Computed values

Calculations on FeCo<sub>3</sub>Ni<sub>3</sub> (R3m) with BEEF-vdW yield a total magnetic moment per atom of 1.33 μB per atom.
Calculations on CrHgTe<sub>4</sub> (P2/m) with MACE-MPA-0 (machine-learned potential) yield an E<sub>form</sub> of -0.10 eV/atom.
With mBEEF, we obtain for W<sub>2</sub>VS<sub>3</sub>Se<sub>3</sub> (Cm) a near-Fermi-level density of states (DOS, window half-width ≈ 0.2 eV) of 0.372 states/eV per atom.
Calculations on TiW<sub>2</sub>AlC<sub>2</sub> (P6<sub>3</sub>/mmc) (+1.5% (0001) biaxial strain) with SevenNet-l3i5 (machine-learned potential) yield a ΔE vs. the undeformed cell of 5.186 meV per atom and a mean in-plane stress (negative in compression) of 4.429 GPa.
Calculations on RbKCl<sub>2</sub>F<sub>12</sub> (R-3) (+2% (11-20) biaxial strain) with HSE06 yield a calculated band gap E<sub>g</sub> of 4.65 eV.
Calculations on CoNi2Al8 (P-1) (on the lattice of CoNi2Sn8) with MACE-MPA-0 (machine-learned potential) yield a Hill-averaged shear modulus G<sub>H</sub> of 11.53 GPa, a Young's modulus E in the Hill approximation of 26.63 GPa, a ν<sub>H</sub> of 0.155, a polycrystalline longitudinal sound velocity of 3.248 km/s, a transverse sound velocity v<sub>t</sub> of the polycrystalline aggregate of 2.076 km/s and a θ<sub>D</sub> from elastic constants of 241.9 K.
Calculations on La<sub>2</sub>Zr<sub>2</sub>Se<sub>7</sub> (Fd-3m) with SevenNet-l3i5 (machine-learned potential) (remark: without LO-TO splitting) yield a highest Γ-point phonon frequency of 229 cm^-1.
Calculations on Y<sub>2</sub>MnPt<sub>9</sub> (I4/mmm) (fixed Sc<sub>2</sub>MnPt<sub>9</sub> cell) with PBEsol yield a mean NN distance of 2.741 Å and an average nearest-neighbor distance at the 12-coordinate Y site of 2.790 Å.
With r2SCAN, we obtain for YSc2Hf3N6 (C2/m) a near-Fermi-level density of states (DOS, window half-width ≈ 0.4 eV) of 0.232 states/eV per atom.
Calculations on TlPbI<sub>2</sub>Br (Pmmm) (external pressure of 0.5 GPa) with HSE06@PBE yield a calculated smallest direct gap of 1.893 eV.
Calculations on C<sub>5</sub>H<sub>6</sub>IN<sub>3</sub>O<sub>2</sub> (P2<sub>1</sub>2<sub>1</sub>2<sub>1</sub>) (external pressure of 0.5 GPa) with LDA yield an effective mass of electrons of 6.51 m0.
With PBEsol, we obtain for Sc<sub>3</sub>As<sub>2</sub>Se (P-3m1) (uniaxial [11-20] strain of +1.5%) an optical reflectivity at a wavelength of 589 nm of 35.91 %, an index of refraction n for 589 nm light of 3.288, a k at 589 nm of 1.461, an index of refraction n for 193 nm light of 1.820 and a k at 193 nm of 2.032.
Calculations on W4Cr3ReSn4 (Amm2) with r2SCAN+rVV10 yield an E<sub>form</sub> of 0.16 eV/atom.
With SevenNet-0 (machine-learned potential), we obtain for CoAuInSb (P2/m) a V/N of 20.2 A^3/atom.
Calculations on Fe4Ni2InGa (P-4m2) with PBEsol yield a V/N of 12.2 A^3/atom.
Calculations on RbTe<sub>3</sub> (C2/m) with vdW-DF-cx (remark: doubtful: it includes the strain energy of another functional's geometry) yield an E<sub>form</sub> of -0.40 eV/atom.